{"compound": "BaCu3In2", "space_group": "Cmcm", "method": "r²SCAN", "optical reflectivity R at 450 nm [%]": 57, "optical reflectivity R at 550 nm [%]": 60, "optical reflectivity R at 633 nm [%]": 64, "optical reflectivity R at 650 nm [%]": 64}
{"compound": "NaLa2AgSe4", "space_group": "P2/m", "method": "r2SCAN+rVV10", "hull distance [meV/atom]": 56, "cohesive energy [eV per atom]": 4.66, "crystal density [g/cm³]": 5.63}
{"compound": "VF4", "space_group": "P21/c", "method": "GW (G₀W₀@r2SCAN)", "computed Eg (direct) [eV]": 4.02, "computed band gap with SOC [eV]": 3.96, "quasiparticle weight at the valence band maximum": 0.72, "quasiparticle weight at the conduction band minimum": 0.72}
{"compound": "CeNp₂S₆Tl₃", "space_group": "No. 12", "method": "r2SCAN+rVV10", "average Bader volume per Tl atom [Å^3]": 30.6, "average Bader volume per Ce atom [Å^3]": 20.5, "average Bader volume per Np atom [Å^3]": 21.1, "average Bader volume per S atom [Å^3]": 29.1}
{"compound": "Cl₈MnPbTl₂", "space_group": "No. 10", "method": "r2SCAN+U+rVV10", "atomic volume [A^3/atom]": 28.1}
{"compound": "AlTiZn", "space_group": "No. 187", "method": "r²SCAN", "3d orbital population per Ti atom (occupied states)": 3.1, "occupied Ti 3d band center relative to the Fermi level [eV]": -1.52, "3d orbital population per Zn atom (occupied states)": 9.9, "occupied Zn 3d band center relative to the Fermi level [eV]": -7.71, "3p orbital population per Al atom (occupied states)": 2.9, "occupied Al 3p band center relative to the Fermi level [eV]": -3.28}
{"compound": "C₂₆H₃₂Cl₂MnN₄O₂", "space_group": "No. 2", "method": "r2SCAN+rVV10 shifted to the HSE06 gap", "n∞": 1.77, "high-frequency dielectric constant": 3.14, "refractive index at 589 nm": 1.81, "long-wavelength Δn": 0.151, "optical anisotropy Δn (589 nm)": 0.168, "Abbe's number": 26}
{"compound": "CuH₃O₇STb", "space_group": "No. 62", "method": "r²SCAN", "stiffness coefficient c11 [GPa]": 122, "stiffness coefficient c12 [GPa]": 64.0, "stiffness coefficient c13 [GPa]": 55.1, "stiffness coefficient c22 [GPa]": 155, "stiffness coefficient c23 [GPa]": 60.0, "stiffness coefficient c33 [GPa]": 138}
{"compound": "CdI2", "space_group": "R-3m", "experiment": "CdI2 (phase not stated): refractive index = 2.7 (at 600 nm)", "method": "r2SCAN shifted to the HSE06 gap with spin–orbit coupling", "refractive index perpendicular to the c axis at 589 nm": 2.36, "nc(589 nm)": 2.33}
{"compound": "ordered CuGa₀.₅Al₀.₅S₂", "space_group": "No. 121", "method": "r²SCAN", "electric field gradient Vzz at S [×10²¹ V/m²]": 6.85, "S-site field-gradient asymmetry parameter": 0.93, "magnitude of e²qQ/h at the S site [MHz]": 11.5, "highest nuclear quadrupole resonance frequency of sulfur [MHz]": 6.52}
{"compound": "Cl₆CsK₃Rb₂", "space_group": "No. 12", "method": "HSE", "computed Eg (direct) [eV]": 6.38, "computed band gap with SOC [eV]": 6.34}
{"compound": "ErLiO₈W₂", "space_group": "No. 13", "method": "r²SCAN", "hole effective mass along b [m0]": 2.5, "mh* at 10° from [101̄] [m0]": 3.0, "hole mass 29° off the bc-plane normal [m0]": 8.8}